Calculated properties

Within r2SCAN, platinum cobaltate delafossite is found to have a formation energy of -1.08 eV per atom.

BiRuTe (P21/c) was studied in r²SCAN+rVV10, where its formation energy equals -0.23 eV per atom.

Within r2SCAN, BaCdRh (C2/m) is found to have a formation energy of -0.32 eV per atom.

Within r2SCAN, SrZnAsF (P4/nmm) is found to have a formation energy of -2.12 eV per atom.

Within HSE06, ordered BaZr0.25Ti0.75O3 (I4mm) is found to have a formation energy of -3.27 eV per atom.

Within r2SCAN, chalcopyrite BCuS2 is found to have a formation energy of -0.45 eV per atom.

Within r2SCAN, Mg2N2Zn (I4/mmm) is found to have a formation energy of -0.61 eV per atom.

hübnerite (manganese tungstate) was studied in r²SCAN+rVV10, where its formation energy equals -2.34 eV per atom. In experiments on MnWO4 (P2/c), the formation enthalpy is -1305 kJ/mol (monoclinic, 298 K).

Within r2SCAN, columbite-type magnesium metavanadate (Pbcn) is found to have a formation energy of -2.65 eV per atom. As measured, MgV2O6 (C2/m) has a formation enthalpy of -2208.3 kJ/mol (298 K).

brownmillerite GaMnO5Sr2 was studied in r2SCAN, where its formation energy equals -2.62 eV per atom.

Within r²SCAN+rVV10, Cs3LaO6Sb2 (P-3m1) is found to have a formation energy of -2.18 eV per atom.

Within r²SCAN+rVV10, Br3HgLi (Pnma) is found to have a formation energy of -0.96 eV per atom.

FeV (Pm-3m) was studied in r2SCAN, where its formation energy equals -0.06 eV per atom.

monoclinic LiO2Y was studied in r2SCAN, where its formation energy equals -3.16 eV per atom.

Within r2SCAN, Li5O5Sb (C2/m) is found to have a formation energy of -2.04 eV per atom.

Fe3Al2Si3O12 (Ia-3d) was studied in r²SCAN+U, where its formation energy equals -2.71 eV per atom. Experiment gives it a formation enthalpy of -5265.5 kJ/mol, or -2.7287 eV/atom (almandine, 298.15 K).

Within vdW-DF3-opt2, AsInS4 (P2/m) is found to have a formation energy of -0.14 eV per atom.

rubidium tetrafluoroaluminate (P4/mbm) was studied in r²SCAN+rVV10, where its formation energy equals -3.71 eV per atom.

Within r2SCAN, AlBF2O3Sr (P-62c) is found to have a formation energy of -3.42 eV per atom.

Bi4Pr2Zn (P-4m2) was studied in r2SCAN, where its formation energy equals -0.69 eV per atom.

Within r2SCAN, LaOsSi3 (I4mm) is found to have a formation energy of -0.67 eV per atom.

antiperovskite InLa3O was studied in r²SCAN+rVV10, where its formation energy equals -1.63 eV per atom.

Within r2SCAN, LaPdSi2Zn (I-4m2) is found to have a formation energy of -0.80 eV per atom.

Within r2SCAN, Bi2Ti3 (R-3m) is found to have a formation energy of -0.23 eV per atom.